- 4H-SiC, Fe interstitial defect (Fe_i), 4H polytype, -2 charge state, free-carrier scattering neglected, directionally averaged: HSE06 (partly with r2SCAN force constants) + T-matrix and Boltzmann transport (remark: the same calculation in r2SCAN missed its lab check on dopants that give free carriers; the defect's scattering is probably a little low; from a small supercell, whose images affect the defect strongly) phonon thermal conductivity at 300 K and a defect density of 1 × 10¹⁷ cm⁻³ 470 W/(m·K), kL (300 K, defect conc. 1e18 cm⁻³) 459 W/(m·K), lattice thermal conductivity (LTC) with 1 × 10^19 defects/cm^3 at T = 300 K 381 W/(m·K), lattice thermal conductivity (LTC) with 1 × 10^20 defects/cm^3 at T = 300 K 207 W/(m·K)